1. Dy2O2S (space group P-3m1): DFT-PBEsol electronic DOS in a window of about ±0.2 eV centered on the Fermi energy 2.570 states/eV per atom, spin polarization near the Fermi level -100 %, maximum spin magnetic moment on a single atom 4.829 Bohr magnetons; vs experimental value: ordered moment = 4.41 μB (for Dy, 1.5 K)
2. AuCu2InSn4 (space group P-3m1), (10-10) surface, film 11.3 angstroms in thickness: DFT (LDA) electronic DOS in a window of about ±0.2 eV centered on the Fermi energy 0.355 states/eV per atom
3. Fe2CoPt (space group I-4m2), (100) surface, film 3.6 angstroms in thickness: DFT-PBEsol electronic DOS in a window of about ±0.2 eV centered on the Fermi energy 1.095 states/eV per atom, spin polarization near the Fermi level -59.13 %, maximum spin magnetic moment on a single atom 2.944 Bohr magnetons
4. VIr5 (space group Cmmm), (010) surface, 11.4 Å film: r²SCAN+SOC electronic DOS in a window of about ±0.2 eV centered on the Fermi energy 0.808 states/eV per atom
5. BaNi2Ga2 (space group I4/mmm), (100) surface, film 10.4 angstroms in thickness: r²SCAN+rVV10 electronic DOS in a window of about ±0.2 eV centered on the Fermi energy 0.651 states/eV per atom
6. hexagonal trinickel nitride, (11-20) surface, film 6.8 angstroms in thickness: DFT-PBEsol electronic DOS in a window of about ±0.2 eV centered on the Fermi energy 0.767 states/eV per atom
7. Hf2CSe MAX phase: r²SCAN-L electronic DOS in a window of about ±0.2 eV centered on the Fermi energy 0.177 states/eV per atom
8. LaFe2PN (space group Cmcm): AM05 electronic DOS in a window of about ±0.2 eV centered on the Fermi energy 0.662 states/eV per atom
9. AgInBi (space group Immm), (100) surface, film 8.3 angstroms in thickness: HISS (remark: doubtful) electronic DOS in a window of about ±0.2 eV centered on the Fermi energy 0.339 states/eV per atom
10. Sc4TiAs5 (space group I4/m): DFT (r2SCAN) electronic DOS in a window of about ±0.2 eV centered on the Fermi energy 0.308 states/eV per atom
11. PdZn5 (space group Cmmm), (010) surface, 5.8 Å film: AM05 (remark: doubtful) electronic DOS in a window of about ±0.2 eV centered on the Fermi energy 0.383 states/eV per atom
12. Ir3CuZn4 (space group I4/mmm), (100) surface, 4.2 Å film: DFT (r2SCAN) electronic DOS in a window of about ±0.2 eV centered on the Fermi energy 0.756 states/eV per atom
13. PdPt2NiGe2 (space group P3m1), (11-20) surface, film 6.0 angstroms in thickness: HISS electronic DOS in a window of about ±0.2 eV centered on the Fermi energy 0.443 states/eV per atom
14. CoAu2Zn5 (space group I4/mmm), (100) surface, film 3.9 angstroms in thickness: hybrid DFT (HSE06) electronic DOS in a window of about ±0.2 eV centered on the Fermi energy 0.297 states/eV per atom
15. SrSc4Ni5 (space group P4/mmm), (110) surface, film 9.0 angstroms in thickness: HSE12 electronic DOS in a window of about ±0.2 eV centered on the Fermi energy 0.453 states/eV per atom
16. PdTa2Te6 (space group C2/m): rev-vdW-DF2 electronic DOS in a window of about ±0.2 eV centered on the Fermi energy 0.283 states/eV per atom